DFT results

## wurtzite AlN in P63mc, Cr on Al's site, charge -2, spin 5/2, about C3v symmetry, nucleus: Cr with 4 N at 2.13 to 2.15 Å, part of the defect and with the most spin
PBEsol on HSE06 geometries results
remark: transition-metal guests' couplings missed their lab check; the orbital term is left out, and may be large
Fermi contact hyperfine coupling of ⁵³Cr: 16.9 MHz
chromium-53 anisotropic hyperfine coupling T (A∥ = a_iso + 2T): 0.04 MHz